First-principles data

1. Pb2Hg6Se4Te3S (Fmm2): PET-OMat-S (machine-learned potential) formation energy -0.20 eV/atom
2. BeCu₂PbTe₄ (I-4, #82): r2SCAN formation energy -0.21 eV/atom
3. Sc4HfCd5 (P4/mmm): rev-vdW-DF2 (remark: doubtful: it includes the strain energy of another functional's geometry) formation energy -0.24 eV/atom
4. Sr₂Co₃Ag₄ (Fmmm, #69): PBEsol (remark: not the ground state) formation energy 0.13 eV/atom
5. TaSn3Te8 (P-3m1): r2SCAN+D3(BJ) formation energy -0.16 eV/atom
6. Sr2LaRuO6 (P-1): PBEsol formation energy -2.45 eV/atom
7. Rh₂Ga₂Sn (P-3m1, #164): PET-OMAD-S (machine-learned potential) formation energy -0.49 eV/atom
8. YHfTi₂N₄ (P2/m, #10): PET-OMat-S (machine-learned potential) formation energy -1.72 eV/atom
9. Na2Zn2AsP (P-4m2): HSE06 formation energy -0.34 eV/atom
10. Hf4TiAl3 (Fmmm): optB88-vdW (remark: doubtful: it includes the strain energy of another functional's geometry) formation energy -0.27 eV/atom
11. HfPtCuIn (F-43m): WC (remark: doubtful: it includes the strain energy of another functional's geometry) formation energy -0.59 eV/atom
12. Ti₆C₃N₂ (C2/m, #12): SevenNet-l3i5 (machine-learned potential) formation energy -1.24 eV/atom
13. Pb₂SnO₄ (Pnma, #62): SevenNet-0 (machine-learned potential) formation energy -1.25 eV/atom
14. ordered CdSnAs₀.₅Sb₁.₅ (C2, #5): r2SCAN formation energy -0.11 eV/atom
15. Y₂CI₂ (P-3m1, #164): HSE06+D3(BJ) formation energy -1.43 eV/atom
16. Ta2NbIr3Ga3 (Ama2): PET-OMat-S (machine-learned potential) formation energy -0.52 eV/atom
17. SrSnS2 (R-3m): PET-OMAD-S (machine-learned potential) formation energy -1.29 eV/atom
18. Ru7Ga3 (C2/m): rMS-RPBEl (remark: doubtful: it includes the strain energy of another functional's geometry) formation energy -0.02 eV/atom
19. ZrSn₂S₆ (P-31c, #163): rev-vdW-DF2 formation energy -0.83 eV/atom
20. NbRu2RhAl2 (P4mm): PET-OMat-S (machine-learned potential) formation energy -0.65 eV/atom
21. W₂NbS₅Te (P3m1, #156): rVV10 formation energy -0.80 eV/atom
22. HfPd₆Sn (P4/mmm, #123): r2SCAN formation energy -0.71 eV/atom
23. Cs₄HClBr₂ (P2/m, #10): r2SCAN formation energy -1.67 eV/atom
24. Sc₆Ni₃Zn₃BC₂ (C2/m, #12): r2SCAN formation energy -0.42 eV/atom